Computed values

compound; system; functional; remark; result
amorphous In-Zn oxide (In:Zn = 1:2); "In atom (bonded to 6 O; 2.78 Å from the defect) at interstitial H (charge -1; as a hydroxyl; nearest metals Zn at 2.5 Å, Zn at 2.7 Å, In at 2.8 Å, Zn at 2.8 Å and In at 3.1 Å)"; DFT-r2SCAN; "such values missed their lab check, which had only other elements; a learned potential made the glass; it may ionize in a larger cell; metals trap two of the electrons, and in HSE06 such forms are almost never as stable as charge +1; includes a lasting rearrangement of the glass"; "¹¹⁵In nuclear quadrupole coupling constant (C_Q) -71 MHz; quadrupolar asymmetry 0.65"
tungsten segregated at the Rh(111)∥TiN(001) coincidence interface; substituting on the most compressed Rh site, one solute atom per 1.00 nm², matched at 16:11 surface cells, rotated by 4.3°, TiN strained by 2.4% and -0.8%; DFT-r2SCAN; "not checked against measurements; an idealized interface, with no sites tried inside the TiN"; segregation energy from substitutional solution in bulk rhodium (negative when the solute is bound) -0.01 eV
non-crystalline In–Ga–Zn oxide with [In]:[Ga]:[Zn] = 2:3:1; "In atom (bonded to 6 O; 3.62 Å from the defect) at interstitial H (charge -1; as a hydroxyl; nearest metals Zn at 2.4 Å, Ga at 2.6 Å, In at 2.7 Å, In at 2.8 Å and Ga at 3.0 Å)"; DFT-r2SCAN; "such values missed their lab check, which had only other elements; a learned potential made the glass; it may ionize in a larger cell; metals trap two of the electrons, and in HSE06 such forms are almost never as stable as charge +1"; "¹¹⁵In nuclear quadrupole coupling constant (C_Q) -240 MHz; quadrupolar asymmetry 0.39"
adsorbed P monomer on clean HfO₂(-111) (monoclinic phase); -; transition-state theory on HSE06//r2SCAN+rVV10 with r2SCAN+rVV10's prefactor; the same calculation in r2SCAN+rVV10 missed its lab check on barriers; "jump rate per path in the next-easiest direction after the easiest at 25 °C 2.4e-17 s⁻¹; jump rate per path in the next-easiest direction after the easiest at 100 °C 1.8e-11 s⁻¹; jump rate per path in the next-easiest direction after the easiest at 250 °C 8.9e-05 s⁻¹; jump rate per path in the next-easiest direction after the easiest at 400 °C 0.46 s⁻¹"
monoclinic ZrO₂; C atom occupying an O lattice site complexed with a Sr atom occupying a Zr lattice site (C_O–Sr_Zr), charge 0, on the O site with 3 Zr at 2.05 to 2.16 Å, atom: C with 2 O at 1.46 to 1.57 Å, 3 Zr at 2.18 to 2.45 Å and 1 Sr at 2.76 Å, part of the defect; DFT-r2SCAN; -; C Bader charge q (ground state) -0.10 e
formation of Ru(SiCl₂F)F₄ from RuF₅ and SiCl₂ via gas-phase insertion; -; PBE0-D3(BJ)//ωB97X-D3(BJ); "the same calculation in ωB97M-V missed its lab check on transition metals' reaction enthalpies; a species has a lower, rearranged form"; enthalpy change of the reaction at 298 K -423.2 kJ/mol
CoF₂ surface with (110) orientation; reaction Co* + F* + Hhfac(g) → Co(hfac)* + HF(g) at a top Co atom (originally bonded to 5 F), 1.25 nm² cell; RPBE//r2SCAN+rVV10; "not checked against measurements; its electronic state is in doubt"; ΔE of ligand uptake 0.64 eV
non-crystalline In–Ga–Zn oxide with [In]:[Ga]:[Zn] = 1:2:1; "O atom (bonded to 3 In and 1 Ga; to 2 In and 1 Ga without the defect; 3.10 Å from the defect) at an O vacancy holding two H (charge +2; as one H on metal and a hydroxyl; the missing O was bonded to 2 In, 1 Ga and 1 Zn; nearest metals Zn at 2.0 Å, In at 2.2 Å, In at 2.3 Å, Ga at 2.5 Å and In at 3.4 Å)"; DFT-r2SCAN; "such values missed their lab check; a learned potential made the glass; the sign means little, as η is near 1"; "¹⁷O quadrupole coupling C_Q (eQV_zz/h) 2.41 MHz; quadrupolar asymmetry 0.91"